Calculated properties

Nb$_{3}$ZrN$_{4}$ [P$\bar{6}$m2, No. 187] | SevenNet-0 (machine-learned potential) | bulk modulus 305 GPa
WRuNi2 [P4/mmm] | HSE06 | bulk modulus 295 GPa
AuPd$_{3}$Fe [C2/c, No. 15] | EAM (force field) | bulk modulus 188 GPa
ZrAg5 [C2/m] | MACE-MPA-0 (machine-learned potential) | bulk modulus 91 GPa